Computed values

- dicobalt hexacarbonyl tert-butylacetylene adsorbed on fluorinated monoclinic ZrO2(-111), with 18.0 F per nm², coverage 0.75 per nm², intact: ωB97M-V//r2SCAN+rVV10 (remark: not checked against measurements; the surface is metastable, as it has a lower form) energy of adsorption, negative when adsorption is favorable -0.96 eV
- monoclinic gallium(III) oxide, N(O)-V(O), charge +1, on the Ga site with 4 O at 1.84 to 1.87 Å, the O site with 4 Ga at 1.87 to 2.08 Å and the O site with 4 Ga at 1.87 to 2.08 Å, atom: Ga with 4 O at 1.87 to 2.17 Å and 1 N at 1.94 Å, 1.9 Å from the defect: PBEsol ΔSCF on r2SCAN geometries (remark: such values missed their lab check, which had only other elements) Ga 2p XPS chemical shift vs. the equivalent site in the defect-free crystal 0.23 eV, Ga 2p core-level shift with respect to the site-averaged pristine bulk value 0.16 eV
- C at the Σ5 (310)[001] symmetric tilt grain boundary in bcc Mo, 1.27 solute atoms per nm²: r²SCAN (remark: this method missed its lab check) energy change on moving the solute from its most stable bulk Mo site to the most stable segregation site (negative if bound) -2.31 eV
- F-doped SnO2 (P42/mnm, 1.56% of O sites substituted, 8.6×10²⁰ cm⁻³), periodic array of neutral dopants, at the undoped r2SCAN lattice: r²SCAN (remark: not checked against measurements) average relative change in lattice parameter for an unconstrained cell 0.247 %, relative change in lattice parameter c on relaxing the cell 0.322 %, stress-free strain perpendicular to c 0.209 %, Δa/a per unit doping concentration 2.86 Å³, calculated bandgap variation arising from impurity-induced lattice strain alone -0.089 eV
- rock salt tin monophosphide (Fm-3m): r²SCAN (remark: not checked against measurements) combined area of the spin-up and spin-down Fermi surfaces 33.3 Å⁻², mean Fermi velocity vF 14.6 ×10⁵ m/s, density of states at the Fermi level 0.305 states/(eV atom)
- the aqueous cleavage of the Si-O bond of SiH3-OH by F⁻, 3 further explicit waters, etchant at 1 mol/L, associative path: r2SCAN-D4/SMD//B3LYP-D4 (remark: this method missed its lab check) relative Gibbs energy of the pre-reactive complex (25 °C, separated reactants as zero) 14.5 kJ/mol, Gibbs free energy of the first transition state (Si-F bond formation) relative to the separated reactants at 25 °C 36.7 kJ/mol, free energy ΔG of the reaction intermediate referenced to infinitely separated reactants (adduct, 25 °C) 28.7 kJ/mol, Gibbs free energy change from the separated reactants to the product complex at 25 °C 29.7 kJ/mol
- W on the Ti site at the (113) twin boundary in C54 TiSi2, substituting on the most compressed Ti site, one solute atom per 0.72 nm², with a the shortest axis and c the longest: r²SCAN (remark: not checked against measurements) E_seg relative to a substitutional site in bulk TiSi2 (negative if bound) 0.29 eV
- one Ru atom on free-standing pristine graphene, at 4% biaxial tension, where it lands: r2SCAN+rVV10 (remark: this method missed its lab check) absolute out-of-plane displacement from the sheet mid-plane 1.67 angstrom
- AlI adspecies on the Al termination of Al3Ta(110): detailed balance with unit sticking on rev-vdW-DF2 (remark: this method missed its lab check on binding energies; the surface itself rearranges; some starts fell apart, so it may be short-lived) log10 of the desorption rate constant in s⁻¹ at 200 °C -1.0, log10 of the desorption rate constant in s⁻¹ at 300 °C 2.0, log10 of the desorption rate constant in s⁻¹ at 400 °C 4.1
- gas-phase dissociative electron attachment e⁻ + nPrNH2 → CH3CH2CH2NH + H⁻, parent molecule: propylamine: B2GP-PLYP-D3(BJ)//ωB97X-D3(BJ) (remark: not checked against measurements) thermodynamic threshold (T = 0 K) 3.60 eV
- In+Ta co-substituted ZrO2 with the tetragonal P42/nmc structure (cation-site fractions: 6.25% In, 6.25% Ta), stress-free, one quasi-random Zr28In2Ta2O64 cell: r2SCAN+rVV10 (remark: not checked against measurements) mean optical dielectric constant 5.09
- a vacancy of Ta in amorphous Ta4N, mean over sites: RPBE on r2SCAN geometries (remark: not checked against measurements; a learned potential made the glass; sites were chosen for an easy hop of the host's atom) Em (adjacent Ta atom into the vacancy) 0.75 eV
- ruthenium metal (P6_3/mmc), As(Ru): RPBE + defect scattering theory orientationally averaged specific residual resistivity (dilute limit) 8.48 μΩ cm per at.%
- an isolated pair of neutral Ar and Nb atoms, lowest electronic state found, positive if the Nb end is positive: scalar-relativistic r2SCAN electric dipole moment μ(r = 0.6 Å) 0.10 D, electric dipole moment μ(r = 0.7 Å) 2.76 D, electric dipole moment μ(r = 0.8 Å) 1.03 D, electric dipole moment μ(r = 0.9 Å) 1.92 D, electric dipole moment μ(r = 1 Å) 0.89 D, electric dipole moment μ(r = 1.1 Å) 0.14 D
- gas-phase reaction Hf(CH3)2Cp2 + SiH3NHSiH3 → Hf(N(SiH3)2)(CH3)Cp2 + CH4, second reactant: a molecular model of an imide bridge; surface modeled: silicon nitride: PBE0-D3(BJ)//ωB97X-D3(BJ) (remark: not checked against measurements) enthalpy of the singlet transition state relative to the separated reactants at 298 K 45.0 kJ/mol
- AlI4/θ-CuAl2(001) (Al-terminated): RPBE//rev-vdW-DF2 (remark: the same calculation in rev-vdW-DF2 missed its lab check; an adsorbate has partly split; some starts fell apart, so it may be short-lived) E_f [reference phases: Al(s), HI(g), H2(g)] -5.02 eV